{"formula": "Ir(CH2CHCH2)(CO)3* → Ir(CH2CCH2)(CO)3* + H* on Ir(211) precovered with 2.2 CH2CHCH2/nm²", "case": "A = 1.82 nm²", "xc": "harmonic transition-state theory on optB88-vdW//rev-vdW-DF2", "remark": "the same calculation in rev-vdW-DF2 missed its lab check on clean surfaces' barriers; it may split as it lands; may be too fast, as any rise to the separated fragments isn't counted", "log10 of the forward rate constant in s⁻¹ at 200 °C": 8.7, "log10 of the forward rate constant in s⁻¹ at 300 °C": 9.3, "log10 of the forward rate constant in s⁻¹ at 400 °C": 9.7}
{"formula": "the reaction Rh(acac)(CO)2* → Rh(CO)2* + acac* on Rh(211) precovered with 7.3 CO per nm²", "case": "1.78 nm² cell, acac: acetylacetonate", "xc": "harmonic transition-state theory on r2SCAN+rVV10//rev-vdW-DF2", "remark": "the same calculation in rev-vdW-DF2 missed its lab check on clean surfaces' barriers; the slab's lower magnetic state isn't used; may be too fast, as any rise to the separated fragments isn't counted", "log10 of the forward rate constant in s⁻¹ at 200 °C": 4.7, "log10 of the forward rate constant in s⁻¹ at 300 °C": 6.2, "log10 of the forward rate constant in s⁻¹ at 400 °C": 7.2, "log10 of the reactive sticking coefficient at 300 °C, neglecting site blocking by the layer": 0.0}
{"formula": "the reaction HCHO* → HCO* + H* on Mo(110) precovered with 10.7 F per nm²", "case": "1.12 nm² cell", "xc": "harmonic transition-state theory on r2SCAN+rVV10//rev-vdW-DF2", "remark": "the same calculation in rev-vdW-DF2 missed its lab check on clean surfaces' barriers; the layer rearranges into a higher form than its reference, and a lower one may exist; the layer has a lower arrangement that the search missed", "log10 of the forward rate constant in s⁻¹ at 200 °C": 9.5, "log10 of the forward rate constant in s⁻¹ at 300 °C": 10.2, "log10 of the forward rate constant in s⁻¹ at 400 °C": 10.7, "base-10 logarithm of the per-site reverse rate constant in s⁻¹ at 300 °C and unit coverages": 4.8}
{"formula": "decomposition of chemisorbed or physisorbed Al(C2H5)F2 to surface-bound Al(C2H5)F and F on Al/Ru-terminated RuAl(110)", "xc": "harmonic transition-state theory on r2SCAN+rVV10//rev-vdW-DF2", "remark": "the same calculation in rev-vdW-DF2 missed its lab check on barriers; the slab's lower magnetic state isn't used", "log10 of the forward rate constant in s⁻¹ at 200 °C": 7.4, "log10 of the forward rate constant in s⁻¹ at 300 °C": 8.7, "log10 of the forward rate constant in s⁻¹ at 400 °C": 9.7, "base-10 logarithm of the per-site reverse rate constant in s⁻¹ at 300 °C and unit coverages": 13.1, "log₁₀ of the surface reaction probability per collision from the gas phase at 300 °C": 0.0}
{"formula": "reaction HI* → H* + I* on Al/Cu-terminated θ-CuAl2(101)", "xc": "harmonic transition-state theory on RPBE//rev-vdW-DF2", "remark": "the saddle is mainly another motion than the bond's breaking", "log10 of the forward rate constant in s⁻¹ at 200 °C": 12.6, "log10 of the forward rate constant in s⁻¹ at 300 °C": 12.7, "log10 of the forward rate constant in s⁻¹ at 400 °C": 12.7, "base-10 logarithm of the per-site reverse rate constant in s⁻¹ at 300 °C and unit coverages": -0.3, "log₁₀ of the surface reaction probability per collision from the gas phase at 300 °C": -2.7}
{"formula": "Co(CH2CHCH2)(CO)3* → Co(CH2CHCH)(CO)3* + H* on Co/Si-terminated CoSi(100) with 3.8 preadsorbed CO per nm²", "case": "A = 1.56 nm²", "xc": "harmonic transition-state theory on optB88-vdW//rev-vdW-DF2", "remark": "the same calculation in rev-vdW-DF2 missed its lab check on clean surfaces' barriers", "log10 of the forward rate constant in s⁻¹ at 200 °C": 0.9, "log10 of the forward rate constant in s⁻¹ at 300 °C": 3.0, "log10 of the forward rate constant in s⁻¹ at 400 °C": 4.5, "base-10 logarithm of the per-site reverse rate constant in s⁻¹ at 300 °C and unit coverages": -0.3, "log10 of the reactive sticking coefficient at 300 °C, neglecting site blocking by the layer": 0.0}
{"formula": "the reaction CH3C(CH2)NC(CH2)NCH(CH2)CH2* → CH2CH(CH2)NC(CH2)NC(CH2)CH2* + H* on Ni/Si-terminated NiSi(010) (axes b < a < c)", "xc": "harmonic transition-state theory on rev-vdW-DF2", "remark": "this method missed its lab check on barriers", "log10 of the forward rate constant in s⁻¹ at 200 °C": 6.0, "log10 of the forward rate constant in s⁻¹ at 300 °C": 7.0, "log10 of the forward rate constant in s⁻¹ at 400 °C": 7.7, "base-10 logarithm of the per-site reverse rate constant in s⁻¹ at 300 °C and unit coverages": 6.1}
{"formula": "CH3CH2I* → CH3CHI* + H* on Ru(0001) precovered with 4.9 C2H5/nm²", "case": "A = 1.02 nm²", "xc": "harmonic transition-state theory on RPBE//rev-vdW-DF2", "remark": "the layer has a lower arrangement that the search missed; the barrier may be too high, as the path starts above the reactants' lowest state; the layer rearranges into a higher form than its reference, and a lower one may exist; the search may have missed a lower arrangement of the layer; may be too fast, as any rise to the separated fragments isn't counted; a reactant or product has no intact minimum; the reactant is unbound in this method, so this means little", "log10 of the forward rate constant in s⁻¹ at 200 °C": -7.9, "log10 of the forward rate constant in s⁻¹ at 300 °C": -4.4, "log10 of the forward rate constant in s⁻¹ at 400 °C": -1.9}
{"formula": "reaction Co(CH3CH(CH3)NC(CH2)NCH(CH3)CH3)(iPr-amd)* → Co(iPr-amd)* + CH3CH(CH3)NC(CH2)NCH(CH3)CH3* on Co/Si-terminated CoSi2(110)", "case": "iPr-amd: N,N'-diisopropylacetamidinate", "xc": "harmonic transition-state theory on optB88-vdW//rev-vdW-DF2", "remark": "the same calculation in rev-vdW-DF2 missed its lab check on barriers; no saddle was found on the path", "log10 of the forward rate constant in s⁻¹ at 200 °C": 10.6, "log10 of the forward rate constant in s⁻¹ at 300 °C": 11.0, "log10 of the forward rate constant in s⁻¹ at 400 °C": 11.3, "base-10 logarithm of the per-site reverse rate constant in s⁻¹ at 300 °C and unit coverages": -9.9}
{"formula": "reaction Ni(CH2CHCH2)2* → Ni(CH2CHCH2)(CH2CCH2)* + H* on Ni-terminated δ-Ni2Si(100) (axes b < a < c) precovered with 7.6 H per nm²", "case": "A = 1.05 nm²", "xc": "harmonic transition-state theory on optB88-vdW//rev-vdW-DF2", "remark": "the same calculation in rev-vdW-DF2 missed its lab check on clean surfaces' barriers; the layer rearranges into a higher form than its reference, and a lower one may exist; the barrier may be too low, as DFT didn't follow the whole path; may be too fast, as any rise to the separated fragments isn't counted", "log10 of the forward rate constant in s⁻¹ at 200 °C": 2.5, "log10 of the forward rate constant in s⁻¹ at 300 °C": 4.4, "log10 of the forward rate constant in s⁻¹ at 400 °C": 5.7, "log10 of the reactive sticking coefficient at 300 °C, neglecting site blocking by the layer": 0.0}
{"formula": "decomposition of SiH3N(CH3)2* to N(CH3)2* + SiH3* on t-MoSi2(112) with Si termination and a precoverage of 14.5 F/nm²", "case": "A = 1.24 nm²", "xc": "harmonic transition-state theory on rev-vdW-DF2", "remark": "this method missed its lab check on clean surfaces' barriers; the surface itself rearranges; the layer has a lower arrangement that the search missed; the barrier may be too high, as the path starts above the reactants' lowest state; the layer rearranges into a higher form than its reference, and a lower one may exist; may include a further rebuilding of the surface; may be too fast, as any rise to the separated fragments isn't counted", "log10 of the forward rate constant in s⁻¹ at 200 °C": -19.0, "log10 of the forward rate constant in s⁻¹ at 300 °C": -13.7, "log10 of the forward rate constant in s⁻¹ at 400 °C": -9.9}
{"formula": "reaction Al(N(CH3)2)(dmap)* → Al(N(CH3)2)* + dmap* on Al/Cu-terminated η2-CuAl(001) (axes b < c < a)", "case": "dmap: 1-dimethylamino-2-propoxide", "xc": "harmonic transition-state theory on r2SCAN+rVV10//rev-vdW-DF2", "remark": "the same calculation in rev-vdW-DF2 missed its lab check on barriers", "log10 of the forward rate constant in s⁻¹ at 200 °C": -8.2, "log10 of the forward rate constant in s⁻¹ at 300 °C": -4.3, "log10 of the forward rate constant in s⁻¹ at 400 °C": -1.5, "base-10 logarithm of the per-site reverse rate constant in s⁻¹ at 300 °C and unit coverages": -0.1}